Computed values

With DSH, we obtain for AgAlSiO₄ in I4̄, No. 82 a calculated largest spacing between adjacent energy levels near the Fermi level of 6.221 eV and a calculated HOMO-LUMO energy gap ΔE_HL of 6.221 eV.
Calculations on neutral antisite Ga on the As sublattice (next to 2 Ga and 2 In) in InGa₂AlAs₄ in Amm2, No. 38 (64-atom supercell) with HSE06 yield a calculated largest spacing between adjacent energy levels near the Fermi level of 0.586 eV and a calculated HOMO-LUMO energy gap ΔE_HL of 0.586 eV.